Simulation summary

Formula	Space group	System	Theory	M_tot per cell [μ_B]	Maximum site-projected spin moment [μ_B]
orthorhombic NaCaVO4	Cmcm, no. 63	vanadium-site Sn, 1 in 4	r2SCAN+D3(BJ)	1	0.351
tetragonal SrCaCr2O8	I-4m2, no. 119	neutral missing O atom (site 1 of 2), 36-atom cell	DFT-PBEsol	1.975	0.687
tetragonal AgCu2SnSe4	I-42m, no. 121	Sn-site Mn, 1 in 4	HSEsol	0.876	4.156
trigonal LaBSiO5	P31, no. 144	neutral Cu in an interstitial position, 24-atom cell	PBEsol+U	1	0.193